Simulation summary

- In3Al3Sb2PAs3 (P31m): HSE (remark: doubtful: it includes the strain energy of another functional's geometry) excess enthalpy over a mechanical mixture of P3m1 InAlPAs and P3m1 InAlSbAs -8.988 meV atom⁻¹